According to DFT-LDA, MnNi$_6$Ga (P$\bar{6}$m2) has a volume per atom of 10.5 A^3/atom.